DFT results

HfRuGe in Pnma by DFT (LDA) (remark: doubtful: it includes the strain energy of another functional's geometry) → energy relative to the P-62m phase 54.84 meV per atom
Ca$_{2}$In in I4/mmm by MACE-MPA-0 (machine-learned potential) → energy relative to the P-62m phase 24.32 meV per atom
BaSb in C2/m by PET-MAD-S 1.6 (machine-learned potential) → energy relative to the P-62m phase 34.77 meV per atom
HgCu5 in Amm2 by DFT-HSE06 (remark: doubtful: it includes the strain energy of another functional's geometry) → energy relative to the P-62m phase 32.38 meV per atom